Computed values

DD-RSH-CAM run on As3CdIn2PSi [Cm, No. 8] finished: calculated Eg = 1.15 eV
r2SCAN-L run on In2NTi6 [Fm-3m, No. 225] finished: calculated Eg = 0.00 eV
hybrid DFT (HSE06) run on In2NiCu [P4/mmm], on the lattice of Mg2NiCu finished: calculated Eg = 0.00 eV
MVS run on MgSSe2Zn2 [P3m1, No. 156], at the lattice parameters of MgCd2SSe2 finished: calculated Eg = 1.59 eV
r2SCAN50 run on AgNaRb2Se4Ti [C222, No. 21], under an applied pressure of 2 GPa finished: calculated Eg = 4.59 eV
hybrid DFT (HSE06) run on Ca3As2P [P-62m] finished: calculated Eg = 0.50 eV
vdW-DF2 run on Mg2O3Zn [P3m1, No. 156], under an applied pressure of 3 GPa finished: calculated Eg = 2.03 eV
mTASK run on ordered Zn0.5Hg0.5Se [P3m1, No. 156] finished: calculated Eg = 0.78 eV
DFT (r2SCAN) run on CoHfNiSi3 [R3m, No. 160], under an applied pressure of 2 GPa finished: calculated Eg = 0.00 eV
hybrid DFT (HSE06) run on CaCuMg [P4/nmm, No. 129] finished: calculated Eg = 0.00 eV
HISS run on AgMgY2 [P4/mmm, No. 123] finished: calculated Eg = 0.00 eV
r2SCAN-L run on GeSiV [P3_212, No. 153] finished: calculated Eg = 0.00 eV
hybrid DFT (HSE06) run on Mo2O8Zr [Pmn2_1, No. 31] finished: calculated Eg = 4.64 eV
DFT (LDA) run on Ir4ScY [F-43m, No. 216] finished: calculated Eg = 0.00 eV
r2SCAN+D3(BJ)-ATM run on F6Na2Sn [P-31m, No. 162] finished: calculated Eg = 6.30 eV
r2SCAN+rVV10 run on CIn2Sc4 [I4/mmm, No. 139] finished: calculated Eg = 0.00 eV
HSEsol run on ordered Mg0.75Zn0.25Se0.25Te0.75 [Cm, No. 8] finished: calculated Eg = 2.44 eV
r2SCAN-L run on C4Ti2VW [Pmm2, No. 25] finished: calculated Eg = 0.00 eV
hybrid DFT (HSE06) run on AuCa2Sb [Fm-3m, No. 225], at the lattice parameters of Sr2AuSb finished: calculated Eg = 0.26 eV
hybrid DFT (HSE06) run on HfTa5C6 [P-3m1] finished: calculated Eg = 0.00 eV
revM06 run on gamma-InSe, under an applied pressure of 2 GPa finished: calculated Eg = 2.52 eV; vs experiment: InSe (γ, R3m) at ambient pressure: band gap = 1.25 eV (single crystal, 298 K, PL peak energy, exfoliated multilayer flake about 20 nm thick, photoluminescence)
DFT (r2SCAN) run on AlMoTi [P6_3/mmc, No. 194], at the lattice parameters of TiNbAl finished: calculated Eg = 0.00 eV
DFT (LDA) run on ordered SnS1.5Se0.5 [Ima2, No. 46], (001) plane strained biaxially by -3% finished: calculated Eg = 0.16 eV
r2SCAN+D3(BJ) run on Al4N3P [P-43m], +1.5% biaxial strain in the (001) plane (remark: doubtful: the gap is so narrow that the bands may be crossed or inverted) finished: calculated Eg = 0.08 eV